BaAsF7 (P-1)
functional: r2SCAN meta-GGA
elastic constant (C24): -5.7 GPa
elastic constant (C25): -0.8 GPa
elastic constant (C26): 2.4 GPa
elastic constant (C34): -2.3 GPa
elastic constant (C35): -5.0 GPa
elastic constant (C36): 1.4 GPa

RbGeI3 (Pna2_1)
functional: r2SCAN+rVV10
calculated least direct gap with spin-orbit coupling: 1.53 eV

In2Rh2Ca (P4/mbm)
functional: r2SCAN meta-GGA
interband ε2 (0.5 eV): 30
interband ε2 (0.75 eV): 21
interband ε2 (1 eV): 16
interband ε2 (1.25 eV): 21
interband ε2 (1.5 eV): 24
interband ε2 (2 eV): 13

CrCd2NaF8 (Cmmm)
functional: r2SCAN+U
electron density of states mass: 1.1 m_e
effective density of conduction states at 300 K: 2.9e+19 per cm³
distance to the next conduction band of its spin: 0.72 eV
distance to the conduction bottom of the other spin: 0.31 eV
hole mass: 27 m_e
hole density of states mass: 17 m_e